Simulation summary

| Formula | Symmetry | Theory | Result |
|---|---|---|---|
| In2Ga4TeS3Se2 | Cm | r2SCAN+D3(BJ) | CBM effective mass 0.29 mₑ |
| MgP2O6 | P-31m | GGA-PBEsol | hole effective mass mh* harmonically averaged over directions 2.850 mₑ; Voigt–Reuss–Hill shear modulus 113.3 GPa; E_Hill 279.9 GPa; elastic constant C11 490.9 GPa; elastic constant C12 151.2 GPa |